formula  space group  case  functional  remark  result
SrPbCu2As2  P-3m1, No. 164  -  r2SCAN+SOC  -  N(E) within ~0.2 eV of E_F 0.216 states/eV per atom
Li2CuAsS4  I-42m, No. 121  -  HISS  -  conduction-band effective mass 0.50 mₑ
TeCl3  Cm, No. 8  pressurized to 2 GPa  r2SCAN+D3(BJ)  -  calculated E_g 2.97 eV
AgAuPbO2  C2/c, No. 15  -  hybrid DFT (HSE06)  -  calculated E_g 1.70 eV
W2TiMoSe8  Pmm2  +0.75% shear strain between [010] and [100]  GFN1-xTB (tight binding)  doubtful: it relaxed to a cell whose proportions differ from the given one's by over 8%  N(E) within ~0.4 eV of E_F 0.429 states/eV per atom; elastic strain energy 0.022 meV per atom; shear stress 0.053 GPa
BaCaIn2AsP  C2/m, No. 12  -  DFT (r2SCAN)  -  orientationally averaged effective hole mass (harmonic average) 0.353 mₑ
RbKAuBi  Ama2  -  mBEEF  -  calculated E_g 1.14 eV
TiSiC2  R3m  +1% biaxial strain in the (0001) plane  DFT (PBEsol)  -  elastic strain energy 2.876 meV per atom; direction-averaged in-plane stress σ_ip (positive for tension) 3.921 GPa
Sc5InN6  P2/m, No. 10  -  MACE-MPA-0 (machine-learned potential)  -  compression modulus 188 GPa
HgScAu2Si2  P-6m2, No. 187  -  DFT (PBEsol)  -  N(E) within ~0.2 eV of E_F 0.312 states/eV per atom; Voigt–Reuss–Hill shear modulus 41.03 GPa; isotropic Young's modulus in the Voigt–Reuss–Hill (VRH) scheme 109.4 GPa; elastic modulus C11 193.7 GPa; elastic modulus C12 96.10 GPa; elastic modulus C13 76.19 GPa
Na2AuBi  Cmcm, No. 63  -  DFT (PBEsol)  -  calculated E_g 0.20 eV
Zn2Ga2O5  R3m  on the lattice of Cd2Ga2O5  vdW-DF-cx  -  calculated E_g 0.65 eV
AgHg2TlTe4  I-42m, No. 121  -  ωB97X  -  calculated E_g 3.49 eV
Ga2Al3As4Bi  R3m, No. 160  -  PET-OMat-S (machine-learned potential)  -  elastic modulus C44 29.63 GPa; Poisson's ratio ν_H in the Hill approximation 0.257; longitudinal sound speed in the polycrystalline material 4.519 km s⁻¹; aggregate shear-wave velocity V_S 2.585 km s⁻¹; θ_D^el 290.7 K
double perovskite MgLa2GeO6  -  +1% strain applied along the [11-20] axis  HSE12+SOC  -  V/N 11.6 Å3/atom
Nb3Ru4Ag  I4/mmm, No. 139  -  r2SCAN+SOC  -  E_f -0.19 eV/atom
FePt3B2  Fmm2, No. 42  -  DFT (PBEsol)  -  net spin moment 0.41 μB/atom
Sc2SbBi  P6_3/mmc, No. 194  -  SevenNet-l3i5 (machine-learned potential)  -  elastic modulus C44 38.48 GPa; Poisson's ratio ν_H in the Hill approximation 0.337; longitudinal sound speed in the polycrystalline material 3.524 km s⁻¹; aggregate shear-wave velocity V_S 1.746 km s⁻¹; θ_D^el 195.6 K
Sc4PAs3  Cmmm, No. 65  -  DFT (PBEsol)  -  V/N 19.4 Å3/atom
Re3Al2Si4  C2, No. 5  -  DFT (PBEsol)  -  compression modulus 231 GPa
LaCuSeTe  R-3m, No. 166  -  DFT (PBEsol)  -  frequency of the lowest Γ-point optical mode (negative values denote imaginary frequencies) 38.31 cm^-1
Pb4SSe2Te  Cmmm  -  hybrid DFT (HSE06)  doubtful  conduction-band effective mass 0.14 mₑ
InAlP2  I-42d, No. 122  +3% biaxial strain parallel to (001)  PET-OMat-S (machine-learned potential)  -  frequency of the lowest Γ-point optical mode (negative values denote imaginary frequencies) 85.30 cm^-1
B2CSe  I-42d, No. 122  -  HSEsol  -  calculated minimum direct band gap 1.496 eV
Mn5HgS2Te4  P3m1, No. 156  fixed Cd5HgS2Te4 cell  HISS  -  net spin moment 2.08 μB/atom
TiSeTe  P3m1, No. 156  fixed MnSeTe cell  hybrid DFT (HSE06)  -  calculated E_g 0.00 eV
MnRhPtIn  F-43m, No. 216  -  hybrid DFT (HSE06)  doubtful: the cell is unstable against strain in DFT  longitudinal sound speed in the polycrystalline material 4.412 km s⁻¹; aggregate shear-wave velocity V_S 2.127 km s⁻¹; θ_D^el 283.0 K
YAu2Al  Fm-3m  -  WC  -  N(E) within ~0.2 eV of E_F 0.430 states/eV per atom
SrAuSb  P-6m2, No. 187  -  DFT (PBEsol)  without LO-TO splitting  highest optical phonon frequency at Γ 163 cm^-1
RbNaMgSe2  I-4m2, No. 119  -  PBEsol+D3  -  calculated E_g 1.89 eV
Sc5Co4Cu  P4/mmm, No. 123  -  PET-OMat-S (machine-learned potential)  -  V/N 15.6 Å3/atom
Ba2CoGa  R3m, No. 160  fixed Ba2PtGa cell  DFT (r2SCAN)  -  mean nearest-neighbor separation 2.970 angstrom; Co-site bond length averaged over the 3 nearest neighbours 2.608 angstrom